DFT results

According to TASK, the point defect W_Ga in cubic GaP (1 in every 16 substituted) has a net spin moment of the cell of 1 μB and a largest spin moment on one atom of 0.718 μB.
At the HSE level, a neutral Al vacancy (next to 1 N) in Al5NP4 [I-4] (30-atom cell) shows a calculated widest gap near the Fermi level of 0.957 eV, a calculated gap between filled and empty levels of 0.957 eV, a net spin moment of the cell of 1 μB and a largest spin moment on one atom of 0.237 μB.
At the r2SCAN+D3(BJ) level, the neutral point defect v_Bi (5-fold site) in a sheet of Bi2Te3 (30-atom supercell) shows a net spin moment of the cell of 1 μB and a largest spin moment on one atom of 0.314 μB.
According to GGA-PBEsol, a (101) film of Ra2TeH2 (about 8 Å thick (on the ordered crystal's own axes), with I for the outermost H) has an ionization energy of 4.20 eV.